Computed values

| formula | space group | case | method | remark | result |
|---|---|---|---|---|---|
| Fe$_{2}$EuSi$_{2}$ | I4/mmm | Cr substituting for Fe, 1 out of 10 | DFT (r2SCAN) | doubtful | electronic DOS in a window of about ±0.4 eV centered on the Fermi energy 1.443 states/eV per atom; spin polarisation of the electronic states near the Fermi level 55.09 %; net spin magnetization integrated over the cell 40.87 μB; maximum local spin moment 6.742 μB |
| Ir$_{7}$Nb | Fm$\bar{3}$m | neutral Nb vacancy, 32-atom supercell | LDA+SOC | - | electronic DOS in a window of about ±0.4 eV centered on the Fermi energy 0.851 states/eV per atom |